PBEsol run on TiMo3CN in Imm2, no. 44 finished: bulk elastic modulus = 268 GPa
mBEEF run on gamma′-Ni3Ga finished: volume = 11.0 Å³ per atom
PET-OMAD-S (machine-learned potential) run on Sr2Au3Ga in Pmm2 finished: formation enthalpy = -0.67 eV atom⁻¹
PET-OMAD-S (machine-learned potential) run on Sr2Ca2Cd2P2BiSb in Cm, no. 8 finished: lowest zone-centre optic mode frequency (negative when imaginary) = 41.64 1/cm